monoclinic HfO2, (S(O)–Nb(Hf)) defect complex, charge +1, on the O site with 3 Hf at 2.04 to 2.14 Å, atom: Nb with 6 O at 1.93 to 2.25 Å and 1 S at 2.32 Å, part of the defect by PBEsol ΔSCF on r2SCAN geometries (remark: such values missed their lab check, which had only other elements) -> ΔEB(Nb 3d) relative to Nb_Hf (q = +1) -0.50 eV